Computed values

When Co2Ir (Cmcm) is calculated with r²SCAN, the net magnetic moment is 1.58 μB per atom.
We ran Boltzmann equation in r²SCAN+rVV10 on MgZn3O4 (Cm) and found that its share of the lattice thermal conductivity that is tunnelling between modes at 300 K by the Boltzmann equation in r2SCAN is 1.00 %, its ratio of the best direction's lattice thermal conductivity to the worst's at 300 K by the Boltzmann equation in r2SCAN is 1.23, its lattice thermal conductivity in its worst direction at 300 K by the Boltzmann equation in r2SCAN is 25.61 W/(m K), its mean width of the phonons, as a share of their frequency, at 300 K by the Boltzmann equation in r2SCAN is 0.90 % and its mean lattice thermal conductivity in r2SCAN with dispersion forces at 300 K is 27.9 W/(m K).